DFT results

BiCuZrS4 (space group Imma) | HSE06+SOC | a-axis Seebeck coefficient α<sub>a</sub> (undoped, T = 600 K): -417 μV K⁻¹ | a-axis Seebeck coefficient α<sub>a</sub> (undoped, T = 900 K): -363 μV K⁻¹ | b-axis Seebeck coefficient α<sub>b</sub> (undoped, T = 600 K): -322 μV K⁻¹ | b-axis Seebeck coefficient α<sub>b</sub> (undoped, T = 900 K): -235 μV K⁻¹ | Seebeck coefficient along c at zero doping and T = 600 K: 534 μV K⁻¹ | Seebeck coefficient along c at zero doping and T = 900 K: 476 μV K⁻¹